Simulation summary

When LiGdCu2As2 in P-3m1, No. 164 is calculated with r²SCAN, the average volume per atom is 17 Å3/atom. When TlSbF8 in P21 is calculated with r2SCAN+rVV10, the average volume per atom is 17 Å3/atom. We ran HSE06 on antifluorite Li2Te in Fm-3m and found that its calculated band-gap energy is 3.2 eV. We ran r²SCAN on Li2ZnCl4 in Fd-3m, No. 227 and found that its density is 2.67 g/cm^3, its energy above the lowest-energy combination of other phases is -4 meV/atom and its E_coh per atom is 3.18 eV/atom. When GaAs:Zn ([Zn] = 10^17 cm⁻³, growth temperature 700 °C, anion share 0.4) is calculated with HSE (33% exact exchange) defect energies in mass action, the log₁₀(p/cm⁻³) is 16.98 and the dopant chemical potential relative to saturation is -1.03 eV. We ran r²SCAN on maslovite (BiPtTe) and found that its average volume per atom is 25 Å3/atom. We ran PBE on CsBa2PtAu2 in Cmcm, No. 63 and found that its formation enthalpy is -0.6 eV/atom. When boron-doped silicon (3×10¹⁴ cm⁻³) at a strain of +0.6% is calculated with VASP (PBEsol), the E_B is 32.9 meV, the r_rms is 3.15 nm and the freeze-out temperature is 56.8 K. We ran PBE on BaLaIr4(311) in F-43m, No. 216 and found that its surface energy γ is 1.2 J/m^2. When fluorite-type SrBr2 is calculated with r2SCAN+rVV10, the hole self-trapping energy is 0.62 eV, the position of the hole polaron level relative to the valence band edge is 2.28 eV and the hole polaron hopping barrier is 0.13 eV. We ran r2SCAN+rVV10 on NiScThN3 in Imm2, No. 44 and found that its calculated band-gap energy is 0.0 eV. We ran HSE (33% exact exchange) with PBEsol spin-orbit shift on zinc-doped GaSb with a dopant concentration of 10^20.05 cm⁻³, annealed at 400 °C after growth at 700 °C, an anion share of 0.6 and a hydrogen partial pressure of 10^−1 bar and found that its acceptor energy level is 0.0106 eV. When the (001) surface of Ba4Ta3O8N2 in I4/mmm is calculated with r²SCAN, the surface energy γ is 0.4 J/m^2. When tin in silicon (001) under iodine at Δμ = −0.12 eV is calculated with our DFT code (LDA), the surface free energy γ_s is 0.267 J/m^2, the average surface stress is -0.0825 N/m, the distance from a phase boundary is 1 eV and the seg. energy is -0.461 eV. When ReBe2 in Fd-3m, No. 227 is calculated with PBE, the density is 11.48 g/cm^3, the E_coh per atom is 5.46 eV/atom and the density of states at the Fermi level is 0.35 per eV per atom. In the lab, ReBe2 (P63/mmc) shows a density of 11.632 g/cm³ (X-ray density). We ran r²SCAN on β-V2N in P-31m, No. 162 and found that its formation enthalpy is -1.1 eV/atom. Experiment gives V2N (P-31m) a formation enthalpy of -0.9138 eV/atom (298 K). When V2Mo2O11 in P-1, No. 2 is calculated with r2SCAN+rVV10, the net magnetic moment μ is 0.0 μB per atom. When the (0001) surface of CdBr in P-3m1 is calculated with r2SCAN+rVV10, the surface energy γ is 0.1 J/m^2. We ran HSE06 on SbAsO4 in P21/m, No. 11 and found that its calculated minimum vertical gap between the valence and conduction bands is 4.92 eV. We ran PBEsol on the TaC-gated AlN/GaN heterojunction at +0% strain with ten AlN monolayers and In in atomic layer 2 of the channel (remark: planes in order from the GaN) and found that its two-dimensional carrier density n_2D is 14.8 10¹²/cm², its average potential barrier height is 2.01 eV, its smallest buckling amplitude among the nitride planes is 0.57 Å, its depth of the 2DEG in the channel is 3.67 Å and its subband energy separation is 0.820 eV. We ran r2SCAN+rVV10 on InGeAsO6 in P312 and found that its average volume per atom is 10 Å3/atom. We ran PBEsol on ZrMoRu2P2 in P21/m, No. 11 and found that its density is 8.87 g/cm^3 and its density of states at the Fermi level is 0.63 per eV per atom. We ran r2SCAN+rVV10 on Mo4ZnB4(001) in P-4m2, No. 115 and found that its surface energy γ is 1.3 J/m^2. We ran PBE on L12 Pt3Al(111) and found that its vacuum work function is 5.1 eV. We ran r2SCAN+rVV10 on zinc-blende InAs in F-43m and found that its formation enthalpy is -0.4 eV/atom. When InAs (F-43m) is measured, the formation enthalpy is -57.8 kJ/mol, or -0.3 eV/atom. When LaZrAs(001) in I4/mmm, No. 139 is calculated with PET-MAD, the MLIP molecular adsorption energy of NH3 (MLIP-relaxed structures) is -0.65 eV. When La2BiI2 in R-3m, No. 166 is calculated with r2SCAN+rVV10, the average volume per atom is 40 Å3/atom. When CsCl-type RhIn in Pm-3m, No. 221 is calculated with r²SCAN, the density is 10.99 g/cm^3, the energy above the lowest-energy combination of other phases is -149 meV/atom, the E_coh per atom is 4.44 eV/atom and the density of states at the Fermi level is 0.64 per eV per atom. When Cu: the Cu(111) surface with 2 C and 2 O added, and 1 Cu removed, structure 09bccd is calculated with our DFT code (PBEsol), the energy relative to the initial configuration is -2.23 eV. We ran r2SCAN+rVV10 on UTiO5 in C2/c, No. 15 and found that its density is 6.74 g/cm^3, its energy above the lowest-energy combination of other phases is -16 meV/atom and its E_coh per atom is 6.91 eV/atom. We ran r²SCAN on GdTaO4 in P2/c and found that its formation enthalpy is -3.5 eV/atom. When cubic CsSrBr3 is calculated with r2SCAN with spin-orbit coupling, ΔSCF scaled to measurement, the Bi³⁺ A-band absorption energy is 3.40 eV.